Simulation summary

Formula	Space group	Case	Functional	Remark	Result
Hf₃PdNi₂Al₃(101̄0) slab	P6̄2m	6.0 Å thick film	r2SCAN+rVV10	-	D(E) averaged from about 0.2 eV below to about 0.2 eV above EF 0.899 states/eV per atom
monoclinic ZrO2	P21/c	Ru substituting for Zr, 1 in 8	r2SCAN meta-GGA	-	total magnetization of the cell 2 μB; largest atomic spin magnetic moment 1.249 μB
Ru₃Co₃Ge₂Si₄	Amm2	neutral cobalt on the germanium site, 36 atoms/cell	r2SCAN meta-GGA	doubtful: the result may have an error that comes from the set-up or the analysis	average outward displacement of the defect's nearest neighbors -0.008 Å
Ag₅Al	Cmmm	-	AM05	-	D(E) averaged from about 0.4 eV below to about 0.4 eV above EF 0.298 states/eV per atom